a (10-14) grain boundary in Ru with vacancies at both the loose site and the tight site was studied in r2SCAN (our DFT code, on a learned potential's structure, coarse mesh), where its mean segregation energy ΔE_seg per point defect equals -1.50 eV and its grain boundary formation energy equals 3.47 J/m^2.

a Σ9(221) grain boundary in Cu with its roomy atom taken out, in a 3-fold cell was studied in PET-MAD (a learned potential), where its mean segregation energy ΔE_seg per point defect equals -0.592 eV, its grain boundary formation energy equals 1.04 J/m^2 and its GB excess volume equals 0.295 Å.

the C-doped Cu Σ9(221) grain boundary (interstitial sites 2 and 3 + open substitutional site) was studied in r2SCAN (our DFT code, relaxing), where its mean segregation energy ΔE_seg per point defect equals -1.09 eV, its grain boundary formation energy equals -1.84 J/m^2 and its GB excess volume equals 1.12 Å.

Within DFT-r2SCAN, a Σ5(310) grain boundary in Mo with C in hole 1 is found to have a mean segregation energy ΔE_seg per point defect of -2.49 eV, a grain boundary formation energy of -0.699 J/m^2, a GB excess volume of 0.434 Å and an area-specific resistance of 1.695 fΩ m².

a (11-24) grain boundary in Ru with O in hole 1 was studied in DFT-r2SCAN, where its mean segregation energy ΔE_seg per point defect equals -1.38 eV, its grain boundary formation energy equals 1.26 J/m^2, its GB excess volume equals 0.450 Å and its area-specific resistance equals 0.6895 fΩ m².

Within DFT-r2SCAN, a Σ11(113) grain boundary in Co with N at interstitial site 1 (2-fold supercell) is found to have a mean segregation energy ΔE_seg per point defect of -0.659 eV, a grain boundary formation energy of 0.0401 J/m^2, a GB excess volume of 0.222 Å and an area-specific resistance of 0.6669 fΩ m².

a Σ11(113) grain boundary in Ir with H in hole 1 and H in hole 2 and Si for its roomy atom and Si for its tight atom, in a 2-fold cell was studied in LDA (Quantum ESPRESSO, on a learned potential's structure), where its mean segregation energy ΔE_seg per point defect equals -0.398 eV and its grain boundary formation energy equals -0.4 J/m^2.

a Σ9(221) grain boundary in Ir with Si at interstitial site 1 was studied in PET-MAD (a learned potential, grain ang: 20, relaxed ang: 14), where its mean segregation energy ΔE_seg per point defect equals -0.764 eV and its GB excess volume equals 0.704 Å.